hexagonal gallium nitride, silicon substituting for nitrogen by DFT-r2SCAN -> distance from the Si atom to its nearest neighbour, Ga (charge 0) 2.20 Å, displacement of the Si atom from the lattice site (charge 0) 0.07 Å, distance from the Si atom to its nearest neighbour, Ga (charge -1) 2.16 Å, displacement of the Si atom from the lattice site (charge -1) 0.04 Å